Calculated properties

Crystal, System, Functional, Remark, net Bader charge per unit area of the lower TaN [e/nm²], "Electrons lost per unit area by the upper Ir (Bader analysis, negative if gained) [e/nm²]"
the N-terminated rock-salt TaN(111) / fcc Ir(111) junction, "listed from the bottom up, matched at 3:4 surface cells, strained by up to 0.5%, each crystal's close-packed rows turned from the last one's by 30°", r²SCAN, an idealized interface; a layer is distorted or partly rebuilt, 7.7, -7.7